{"formula": "Ba2GeSiP4", "sg": "I-4", "xc": "DFT-r2SCAN", "calculated direct gap Eg^dir [eV]": 1.15}
{"formula": "SiTa4", "sg": "P4/mcc, tetragonal", "xc": "DFT-r2SCAN", "D_calc [g/cc]": 14.36, "signed distance to the hull of all other phases (positive above) [meV/atom]": 342, "E_coh per atom [eV atom⁻¹]": 7.34, "DOS at EF [per eV per atom]": 0.77}
{"formula": "F2N2OP2", "sg": "Fdd2, orthorhombic", "xc": "AFQMC on cohesion (against r²SCAN)", "change in cohesive energy on going from DFT to auxiliary-field QMC [eV atom⁻¹]": -0.03}
{"formula": "NiPd2", "sg": "Pnma, orthorhombic", "case": "(1 0 1) face", "xc": "DFT-r2SCAN", "work function [eV]": 4.80}
{"formula": "YFeInGaN4", "sg": "Pca21", "xc": "DFT-r2SCAN", "maximum magnetic moment on an individual atom [μB]": 3.11, "magnetisation μ0M [T]": 0.00, "E(lowest non-FM order) − E(FM) [meV per magnetic atom]": -494}
{"formula": "Cs2Pt", "sg": "P63/mmc, hexagonal", "xc": "DFT-r2SCAN", "E_form [eV atom⁻¹]": -0.09}
{"formula": "Co3H5Ni6Pd2", "sg": "P-3m1, trigonal", "xc": "DFT-r2SCAN", "E_form [eV atom⁻¹]": 0.04}
{"formula": "Hf3MoN6", "sg": "Ibca, orthorhombic", "xc": "DFT-r2SCAN", "magnetization M [μ_B/atom]": 0.00}